DFT results

formula, case, functional, remark, result
otherwise clean Si(001)-(2×1) surface, "reaction SiH2Cl* → SiHCl* + H* (decomposition of an adsorbed fragment; the group's H moves to a surface Si atom that is three or more bonds from its site, and its Si atom bonds to a surface Si atom that is two bonds from its site) at the two atoms of one dimer (Ge-SiH2Cl and Ge-Cl), 2.36 nm² surface cell", transition-state theory on rev-vdW-DF2//r2SCAN+rVV10, r2SCAN+rVV10 missed its lab check on barriers; a lower path may exist; other bonds change too, log10 of the rate constant in s⁻¹ at 400 °C 1.7; log10 of the rate constant in s⁻¹ at 600 °C 4.1; log10 of the rate constant in s⁻¹ at 800 °C 5.7; log10 of the rate constant in s⁻¹ at 1000 °C 6.7
H-terminated Si(001)-(2×1) except at the reaction site, "reaction Cl* + H* → HCl(g) (recombinative desorption) with one atom from each of two neighbouring top atoms that aren't dimerised (SiH-Cl and GeH-H), 2.36 nm² surface cell", transition-state theory on HSE06-D3(BJ)//r2SCAN+rVV10, r2SCAN+rVV10 missed its lab check on barriers; a lower path may exist, log10 of the rate constant in s⁻¹ at 400 °C -2.0; log10 of the rate constant in s⁻¹ at 600 °C 1.4; log10 of the rate constant in s⁻¹ at 800 °C 3.6; log10 of the rate constant in s⁻¹ at 1000 °C 5.1
"hydroxylated anatase TiO2(001), with 4.7 terminal OH per nm²", "reaction O-H* + ZnEt2 → O-ZnEt* + C2H6 (first ligand exchange), 1.28 nm² cell", transition-state theory on HSE06-D3(BJ)//r2SCAN+rVV10, r2SCAN+rVV10 missed its lab check on barriers, "log10 of the surface reaction rate constant in s⁻¹, starting from the adsorbed state, at 100 °C 8.9; log10 of the surface reaction rate constant in s⁻¹, starting from the adsorbed state, at 200 °C 9.6; log10 of the surface reaction rate constant in s⁻¹, starting from the adsorbed state, at 300 °C 10.1; log10 of the surface reaction rate constant in s⁻¹, starting from the adsorbed state, at 400 °C 10.4"
α-cristobalite SiO2(101) terminated by 4.9 non-geminal single silanol groups per nm², "reaction O-Hf(MeCp)2(OMe)* + H2O + H2O → O-Hf(MeCp)2(OH)* + MeOH + H2O (co-reactant's ligand exchange; following O-H* + Hf(MeCp)2Me(OMe) → O-Hf(MeCp)2(OMe)* + CH4; the grafted Hf is bonded to one O of the surface), 1.63 nm² surface cell", transition-state theory on ωB97M-V//r2SCAN+rVV10, r2SCAN+rVV10 missed its lab check on barriers; a higher saddle may lie on the way; the products lie above the transition state, "log10 of the surface reaction rate constant in s⁻¹, starting from the adsorbed state, at 100 °C 0.2; log10 of the surface reaction rate constant in s⁻¹, starting from the adsorbed state, at 200 °C 2.5; log10 of the surface reaction rate constant in s⁻¹, starting from the adsorbed state, at 300 °C 4.0; log10 of the surface reaction rate constant in s⁻¹, starting from the adsorbed state, at 400 °C 5.0"
clean Ge(001)-(2×1), "reaction P (adatom) + Ge (top layer) → P (top layer) + Ge (adatom) (an adatom's exchange into the top layer), 2.56 nm² surface cell", transition-state theory on rev-vdW-DF2//r2SCAN+rVV10, not checked against measurements, log10 of the rate constant in s⁻¹ at 300 °C 8.7; log10 of the rate constant in s⁻¹ at 400 °C 9.3; log10 of the rate constant in s⁻¹ at 500 °C 9.7
β-Si3N4(0001) with 6.0 NH2 and 6.0 NH per nm², "reaction N-H* + MoCl5 → N-MoCl4* + HCl (first ligand exchange), 1.50 nm² cell", transition-state theory on HSE06-D3(BJ)//r2SCAN+rVV10 with a ωB97M-V cluster correction, r2SCAN+rVV10 missed its lab check on barriers; a lower path may exist, "log10 of the surface reaction rate constant in s⁻¹, starting from the adsorbed state, at 100 °C 9.5; log10 of the surface reaction rate constant in s⁻¹, starting from the adsorbed state, at 200 °C 10.0; log10 of the surface reaction rate constant in s⁻¹, starting from the adsorbed state, at 300 °C 10.3; log10 of the surface reaction rate constant in s⁻¹, starting from the adsorbed state, at 400 °C 10.5"
clean GaAs (110), "reaction Al(CH3)3(g) → Al(CH3)2* + CH3* (dissociative adsorption; Al(CH3)2 goes to the Ga atom and CH3 to the As atom) at two top atoms that surface each other across a trough (bare Ga and bare As), 1.35 nm² surface cell", transition-state theory on HSE06-D3(BJ)//r2SCAN+rVV10, r2SCAN+rVV10 missed its lab check on barriers, "log10 of the surface reaction rate constant in s⁻¹, starting from the adsorbed state, at 400 °C -4.6; log10 of the surface reaction rate constant in s⁻¹, starting from the adsorbed state, at 550 °C -1.3; log10 of the surface reaction rate constant in s⁻¹, starting from the adsorbed state, at 700 °C 1.0"
4H-SiC(0001) with bilayer-height steps and H termination away from the reaction site, "reaction Br* + H* → HBr(g) (recombinative desorption) at an atom of a step's edge and a top atom bonded to it (C-Br and Si-H), 2.62 nm² surface cell", transition-state theory on r2SCAN+rVV10, this method missed its lab check on barriers; a spin crossing wasn't calculated; a structure isn't fully relaxed; its electronic state is in doubt, log10 of the rate constant in s⁻¹ at 1100 °C 6.2; log10 of the rate constant in s⁻¹ at 1350 °C 7.5; log10 of the rate constant in s⁻¹ at 1600 °C 8.4
amorphous InGaZnO4 with a surface OH concentration of 6.9 per nm², "reaction O-SnMe3* + H2O → O-SnMe2(OH)* + CH4 (co-reactant's ligand exchange; following O-H* + SnMe4 → O-SnMe3* + CH4; the grafted Sn is bonded to one O of the surface), 1.16 nm² surface cell", transition-state theory on HSE06-D3(BJ)//r2SCAN+rVV10, r2SCAN+rVV10 missed its lab check on barriers; a lower path may exist; one patch of a glass that a learned potential made, "log10 of the surface reaction rate constant in s⁻¹, starting from the adsorbed state, at 300 °C -0.6; log10 of the surface reaction rate constant in s⁻¹, starting from the adsorbed state, at 400 °C 1.3"
Ge(110) surface covered with adsorbed hydrogen, "reaction H* + H* → H2(g) (recombinative desorption) at two bonded surface atoms (Ge-H and Sn-H), 1.36 nm² surface cell", transition-state theory on HSE06-D3(BJ)//r2SCAN+rVV10 with a CCSD(T) cluster correction, r2SCAN+rVV10 missed its lab check on barriers; a higher saddle may lie on the way; the surface rearranged as it relaxed, log10 of the rate constant in s⁻¹ at 300 °C -4.6; log10 of the rate constant in s⁻¹ at 400 °C -1.9; log10 of the rate constant in s⁻¹ at 500 °C 0.2
"clean Si(001)-2×1, with one As atom in the nearest like top site that isn't bonded to the site", "reaction GeH4(g) → GeH3* + H* (dissociative adsorption) at the two atoms of one dimer (bare Si and bare Si), 2.36 nm² cell", transition-state theory on HSE06-D3(BJ)//r2SCAN+rVV10, r2SCAN+rVV10 missed its lab check on barriers, "log10 of the surface reaction rate constant in s⁻¹, starting from the adsorbed state, at 800 °C 10.8; log10 of the surface reaction rate constant in s⁻¹, starting from the adsorbed state, at 1000 °C 11.0"
"clean GaN(10-10), with one In atom in the nearest like top site that isn't bonded to the site", "reaction NH3(g) → NH2* + H* (dissociative adsorption; NH2 goes to the Ga atom and H to the N atom) at two bonded surface atoms (bare Ga and bare N), 1.32 nm² cell", transition-state theory on RPBE//r2SCAN+rVV10, r2SCAN+rVV10 missed its lab check on barriers; the adsorbed state is at another site, "log10 of the surface reaction rate constant in s⁻¹, starting from the adsorbed state, at 700 °C 9.3; log10 of the surface reaction rate constant in s⁻¹, starting from the adsorbed state, at 900 °C 10.0; log10 of the surface reaction rate constant in s⁻¹, starting from the adsorbed state, at 1100 °C 10.5"
clean Ir(111), "reaction MoO2Cl* → MoO2* + Cl* (further dissociation; following MoO2Cl2 → MoO2Cl* + Cl*; the grafted Mo is bonded to three Ir of the surface), 1.02 nm² surface cell", transition-state theory on rev-vdW-DF2//r2SCAN+rVV10, not checked against measurements, log10 of the rate constant in s⁻¹ at 100 °C 4.2; log10 of the rate constant in s⁻¹ at 200 °C 6.0; log10 of the rate constant in s⁻¹ at 300 °C 7.1; log10 of the rate constant in s⁻¹ at 400 °C 8.0
clean Ru(0001), "reaction W(CO)6 → W(CO)5* + CO* (dissociative adsorption), 1.01 nm² surface cell", transition-state theory on r2SCAN+rVV10, this method missed its lab check on barriers; a lower path may exist, log10 of the rate constant in s⁻¹ from an intermediate at 100 °C 9.3; log10 of the rate constant in s⁻¹ from an intermediate at 200 °C 10.0; log10 of the rate constant in s⁻¹ from an intermediate at 300 °C 10.5; log10 of the rate constant in s⁻¹ from an intermediate at 400 °C 10.8
"NH2/H-terminated AlN(10-10), with one NH2 per surface Al and one H per surface N", "reaction N-H* + SiH2Cl2 → N-SiH2Cl* + HCl (first ligand exchange), 0.93 nm² surface cell", transition-state theory on r2SCAN+rVV10, this method missed its lab check on barriers; a barrierless path may exist; a higher saddle may lie on the way; the saddle may be that of another motion, "log10 of the surface reaction rate constant in s⁻¹, starting from the adsorbed state, at 300 °C 2.8; log10 of the surface reaction rate constant in s⁻¹, starting from the adsorbed state, at 400 °C 4.5"
otherwise clean (2×1)-Si(001) with a lone P atom right below the active site, "reaction SiH2Cl* → SiH2* + Cl* (decomposition of an adsorbed fragment; the group's Cl moves to a surface Si atom that is three or more bonds from its site, and its Si atom bonds to a surface Si atom that is two bonds from its site) at the two atoms of one dimer (Si-SiH2Cl and Si-Cl), 2.36 nm² surface cell", transition-state theory on rev-vdW-DF2//r2SCAN+rVV10, "r2SCAN+rVV10 missed its lab check on barriers; a state with two lone dangling bonds may have a lower, spin-polarized form", log10 of the rate constant in s⁻¹ at 400 °C 9.1; log10 of the rate constant in s⁻¹ at 600 °C 9.8; log10 of the rate constant in s⁻¹ at 800 °C 10.2; log10 of the rate constant in s⁻¹ at 1000 °C 10.5